| crystal | space group | system | theory | remark | result |
|---|---|---|---|---|---|
| Ti–N bond scission in TiF3-NH2 (oxidized Ti nitride surface cluster) by aqueous H2O2 with retention of the O–O bond | - | microsolvated by 3 extra waters, 1 mol/L etchant, metal binds the entering ligand first | LC-ωPBE-D3(BJ)/SMD//B3LYP-D4 | this method missed its lab check; the metal has fewer neighbors than in many solids, so may react far more easily than its film; the metal may hold too few waters; ωB97M-V's barriers on metals are below measured ones | largest free energy barrier at 25 °C measured from the reactants or any preceding minimum 44.1 kJ/mol; log10 of the Eyring rate constant per bond (s⁻¹) at 25 °C and 1 M etchant 5.1 |
| Au adatom defect in free-standing monolayer MoSi2N4 | - | - | hybrid DFT (HSE06) | such sites, shapes and spins missed their lab check | net magnetic moment from spin at q = +1 0.0 Bohr magnetons; shortest Au–N bond length, charge state +1 2.08 Å; h_Au above the outer atomic plane (q = +1) 2.13 Å; q_Bader(Au), charge state +1 0.51 e; net magnetic moment from spin at q = 0 1 Bohr magnetons; shortest Au–N bond length, charge state 0 2.60 Å |
| non-crystalline HfO2 carrying 6.7 OH per nm² of surface | - | C atom (in C12H29N3Ta; bonded to 3 H and C; one of 7 alike) of the adsorbed product of the step O-H* + Ta(NtBu)(NEt2)3 → O-Ta(NtBu)(NEt2)2* + HNEt2, adsorption density 0.84 nm⁻² | HSE06 ΔSCF on r2SCAN+rVV10 geometries | not checked against measurements; one small patch, and a learned potential made the glass; the product may have lower forms | core-level C 1s binding-energy shift (relative to C bonded to 3 H and C in gaseous Ta(NtBu)(NEt2)3, C-C 1.53 Å) -0.65 eV |
| molybdenum monoboride | I41/amd | - | r2SCAN + SOC | not checked against measurements | total Fermi surface area, summed over both spins 29.2 Å⁻²; vF (Fermi-surface average) 6.52 ×10⁵ m/s; N(EF) 0.310 states/(eV atom) |
| the aqueous cleavage of the Si-H bond of SiH(SiH3)(OH)-H (a cluster model of silicon) by HF | - | 3 further explicit waters, etchant at 1 mol/L, associative path | ωB97M-V/SMD//B3LYP-D4 | this method missed its lab check | relative electronic energy of the pre-reactive complex (separated reactants set to zero) -28.8 kJ/mol; Eel(TS1) − Eel(separated reactants) for Si–F bond formation with 2 H transfers -0.3 kJ/mol; Eel(adduct intermediate) − Eel(separated reactants) 0.8 kJ/mol; electronic energy of the second transition state (Si–H bond breaking with hydrogen transfer) with respect to the isolated reactants 20.9 kJ/mol; Eel(product complex) − Eel(separated reactants) -104.2 kJ/mol |
| regular Si atom (as a self-trapping site) near the interface of HfO2/SiO2 on Si(110) | - | 1.6 Å into the amorphous SiO2 from interface 3, the second interface of SiO2 with HfO2, at a site bonded to 4 O, Fermi level at the VBM of Si | hybrid DFT (HSE06) | one site in one model; not checked against measurements | energy to form charge state 0 from the neutral as-built site 0.00 eV |
| aluminium nitride | - | strontium at the aluminum position, charge +2, spin 3/2, about Cs symmetry, nucleus: Al with 4 N at 1.85 to 1.92 Å, 1.92 Å from the atom with the most spin, mean of 2 alike | hybrid DFT (HSE06) | the ground state is unsure; the isotropic part lacks core polarization | principal ²⁷Al hyperfine coupling of smallest magnitude -8.26 MHz; intermediate-magnitude principal value of the ²⁷Al hyperfine tensor -8.81 MHz; ²⁷Al principal hyperfine constant Aii (largest in magnitude) -9.01 MHz |
| pristine InP (110) facet | - | F atom (bonded to Mo; one of 6 alike) of intact adsorbed MoF6, adsorption density 0.68 nm⁻² | r2SCAN ΔSCF on r2SCAN+rVV10 geometries | its lab check passed, but had no case like this; less sure, as electrons probably drifted into a level that the hole pulls down | F 1s core ionization energy (relative to the vacuum level of the surface with no adsorbate, calibrated using one experimental peak) 689.31 eV |